## NbAl [P4/mmm, tetragonal]
PBE results
lowest Γ-point phonon frequency excluding acoustic modes (imaginary reported as negative): 219.0 cm^-1

## SbB2N3 [P63/mcm]
LDA results
lowest Γ-point phonon frequency excluding acoustic modes (imaginary reported as negative): -134.8 cm^-1

## Y3GaO6 [R3]
PBE results
lowest Γ-point phonon frequency excluding acoustic modes (imaginary reported as negative): 143.5 cm^-1

## IrCu2Al6 [P2/m, monoclinic]
PET-OMAD-S (machine-learned potential) results
lowest Γ-point phonon frequency excluding acoustic modes (imaginary reported as negative): 75.51 cm^-1

## CuPt-ordered GaP0.5As0.5 [R3m, rhombohedral], +3% uniaxial strain along [0001], other dimensions held
MACE-MPA-0 (machine-learned potential) results
lowest Γ-point phonon frequency excluding acoustic modes (imaginary reported as negative): 75.30 cm^-1

## ordered Ta0.5Nb0.5Te4 [P422, tetragonal]
PET-OMat-S (machine-learned potential) results
lowest Γ-point phonon frequency excluding acoustic modes (imaginary reported as negative): 59.54 cm^-1

## Mg4Zn3O7 [Cm, monoclinic]
SevenNet-l3i5 (machine-learned potential) results
lowest Γ-point phonon frequency excluding acoustic modes (imaginary reported as negative): 116.9 cm^-1

## WNbAl10 [P312, trigonal]
SevenNet-l3i5 (machine-learned potential) results
lowest Γ-point phonon frequency excluding acoustic modes (imaginary reported as negative): 85.64 cm^-1

## cubic CdF2
r2SCAN+D4 results
lowest Γ-point phonon frequency excluding acoustic modes (imaginary reported as negative): 228.2 cm^-1
average high-frequency dielectric constant: 2.648
isotropically averaged refractive index n(λ → ∞): 1.627
signed birefringence (nε − nω): 0.000
lab value: electronic permittivity = 2.4 (fluorite), refractive index = 1.56 (at 589 nm, 298 K)

## FePI [Pmn21], +2% uniaxial strain along [010], other dimensions held
MACE-MPA-0 (machine-learned potential) results
remark: doubtful: it relaxed to a cell whose proportions differ from the given one's by over 8%
lowest Γ-point phonon frequency excluding acoustic modes (imaginary reported as negative): 60.63 cm^-1

## CdSbS2Br [C2/m, monoclinic], +1.5% uniaxial strain along [100]
PBEsol results
lowest Γ-point phonon frequency excluding acoustic modes (imaginary reported as negative): 34.10 cm^-1
average high-frequency dielectric constant: 9.063
isotropically averaged refractive index n(λ → ∞): 3.011

## GaSb3N4 [P-43m, cubic]
LDA results
lowest Γ-point phonon frequency excluding acoustic modes (imaginary reported as negative): -225.9 cm^-1

## beta-GaAlO3, +2.4% biaxial strain in the (010) plane
PBE results
lowest Γ-point phonon frequency excluding acoustic modes (imaginary reported as negative): 117.9 cm^-1

## PtMg2 [Fm-3m, cubic]
PBE results
lowest Γ-point phonon frequency excluding acoustic modes (imaginary reported as negative): 192.4 cm^-1

## rutile SnO2, -3% uniaxial strain along [001]
PBE results
lowest Γ-point phonon frequency excluding acoustic modes (imaginary reported as negative): 105.4 cm^-1

## AlBN2 [P3m1]
RPBE results
lowest Γ-point phonon frequency excluding acoustic modes (imaginary reported as negative): 306.8 cm^-1